Ni(Me-amd) adsorbed on Ni(111) (Me-amd: N,N'-dimethylacetamidinate) was studied in rev-vdW-DF2, where its shortest nickel-nickel bond from adsorbate to surface equals 2.24 Å, its shortest N–Ni bond length between adsorbate and surface equals 1.94 Å, its maximum C-N bond length within the adsorbate equals 1.48 Å, its r(C–C) within the adsorbate equals 1.51 Å and its Ni–N bond length in the adsorbate equals 1.96 Å.
Ni(NO) on Al/Ni-terminated NiAl(110) was studied in rev-vdW-DF2, where its shortest nickel-nickel bond from adsorbate to surface equals 2.31 Å, its shortest Ni–Al bond length between adsorbate and surface equals 2.60 Å, its Ni–N bond length in the adsorbate equals 1.65 Å and its N–O bond length in the adsorbate equals 1.17 Å.